Computed values

reaction (Cp)* → CHCHCHCHCH* on Si-terminated C49-TiSi2(021) (axes a < c < b)
functional: optB88-vdW//rev-vdW-DF2
remark: the same calculation in rev-vdW-DF2 missed its lab check
activation energy from the adsorbed reactant: 0.97 eV

scission of SiCH3* into CH3* and Si* on the (100) face of the δ phase of Ni2Si terminated by Ni (axes b < a < c)
functional: RPBE//rev-vdW-DF2
remark: the surface itself rearranges
activation energy from the adsorbed reactant: 0.94 eV

elementary step *HCl → *Cl + *H on the Si-terminated (111) surface of CoSi2
functional: rev-vdW-DF2
remark: this method missed its lab check
activation energy from the adsorbed reactant: 0.22 eV
transition-state energy referenced to the vapor-phase reactant: 0.00 eV

SiHF2* → SiHF* + F* on Ru/Si-terminated RuSi(110) with the CsCl structure
functional: r²SCAN+rVV10//rev-vdW-DF2
remark: the same calculation in rev-vdW-DF2 missed its lab check
activation energy from the adsorbed reactant: 1.51 eV